Q: What does RPBE//rev-vdW-DF2 give for the elementary step N<sub>2</sub>H<sub>4</sub>* → 2 NH<sub>2</sub>* over Ru(0001) in the presence of 2.5 coadsorbed acac ligands per nm² (1.59 nm² cell, acac: acetylacetonate) (remark: the clean surface's cell may differ in width)?
A: The TS energy shift, covered minus clean surface, gas-referenced is 0.09 eV.

Q: What does RPBE//rev-vdW-DF2 give for the loss of one Cl atom from adsorbed MoCl<sub>5</sub> to the Mo(110) surface, leaving MoCl<sub>4</sub>* and Cl*, at an oxygen precoverage of 6.2 atoms per nm² (surface cell area 1.12 nm²) (remark: the saddle has no imaginary mode on a rigid slab; the layer rearranges into a higher form than its reference, and a lower one may exist; the clean surface's value is doubtful)?
A: The TS energy shift, covered minus clean surface, gas-referenced is 1.17 eV.

Q: What does r2SCAN+rVV10//rev-vdW-DF2 give for the reaction H2* + Cl* → HCl* + H* on Rh(111) precovered with 4.0 Cl per nm² (1.01 nm² cell) (remark: the same calculation in rev-vdW-DF2 missed its lab check on clean surfaces' barriers; a stray imaginary mode, so a lower structure may lie near; DFT didn't follow the whole path; the slab's lower magnetic state isn't used; the clean surface's value is doubtful; it binds differently on the clean surface; the top lies below the separated reactants or products)?
A: The TS energy shift, covered minus clean surface, gas-referenced is -0.49 eV.

Task: estimate the r2SCAN+rVV10//rev-vdW-DF2 result for the reaction Ir(acac)3* → Ir(acac)2* + acac* on Ir(111) precovered with 1.9 acac per nm² (1.61 nm² cell, acac: acetylacetonate) (remark: the same calculation in rev-vdW-DF2 missed its lab check on clean surfaces' barriers; the barrier may be too high, as the path starts above the reactants' lowest state; the clean surface was searched harder than the layer; DFT didn't follow the whole path; it binds differently on the clean surface; the clean surface's value is doubtful).
Answer: TS energy shift, covered minus clean surface, gas-referenced 1.75 eV